Computed values

1. cubic cesium hexabromotungstate(IV) [Fm3̄m], (111) surface plane, 6.1 Å film: BEEF-vdW vacuum work function 4.23 eV